Computed values

When NaCl (+0.8% biaxial strain in the (110) plane) is calculated with WC, the theoretical E_g (direct) is 4.985 eV. Experiment gives unstrained NaCl (Fm-3m) a band gap of 8.6 eV (298 K).
When InAlN2 [R-3m] (at 2.5 GPa) is calculated with DD-PBE0, the theoretical E_g (direct) is 3.479 eV. In experiments on Al0.5In0.5N (alloy, wurtzite, P63mc), the optical gap is 2.56 eV (film, sputtered on sapphire, degenerate n-type 10^20-10^21 cm-3, Burstein-Moss shifted).